Simulation summary

| crystal | case | method | remark | binding energy Eb of the nitrogen 1s level with respect to the vacuum level of the surface without adsorbates (calibrated to one measured line) [eV] | N 1s core-level shift with respect to the substrate line [eV] |
|---|---|---|---|---|---|
| β-Si3N4(0001) with 6.0 NH2 and 6.0 NH per nm² | surface N atom (bonded to H and Si, and to Si of the adsorbate; accepting an H bond from N, donating an H bond to N; level with the adsorbate-free surface's top heavy atom) beside the adsorbed product of the step N-SiH(NMe2)2* + H → N-SiH(NMe2)(NMeCH2)* + H2 (earlier: SiH(NMe2)3 binds at N-H and loses NMe2 as HNMe2), coverage 0.67 per nm² | HSE06 ΔSCF on r²SCAN+rVV10 geometries | its lab check passed, but had no case like this; the product may have lower forms | 401.28 | 0.84 |